- PdGeS2Se (space group C2/m), +0.75% (010) biaxial strain: r²SCAN+rVV10 electron band mass 0.41 m₀